{"formula": "Mn2Fe2Ge2N", "sg": "C2/m", "xc": "PBEsol", "average of the 2 shortest interatomic distances from the Mn site [angstrom]": 1.869}